Computed values

* SiMe3F adsorbed on hydroxylated monoclinic HfO2(-111), with 2.3 terminal OH and 2.3 bridging OH per nm², coverage 0.76 per nm², intact: r2SCAN+rVV10 (remark: at best metastable, as a reacted form is lower in r2SCAN+rVV10) shortest bond length between an F atom of the adsorbate and an Hf atom of the surface 2.27 Å, largest-magnitude change in Si-F bond length on adsorption (signed) 0.059 Å, largest-magnitude change in Si-C bond length on adsorption (signed) -0.012 Å